First-principles data

Al4SbAs3 [P-43m], holes by PBEsol on HSE06 bands with spin–orbit coupling => highest phonon energy 48 meV